Simulation summary

FeAlO3 (R3c, #161); r2SCAN meta-GGA (remark: not the ground state); density: 4.691 g cm⁻³; avg. NN distance r_NN: 1.889 Å; length of lattice vector a: 4.928 Å; lattice parameter c: 13.21 Å; mean Al-site bond distance (CN = 6): 1.917 Å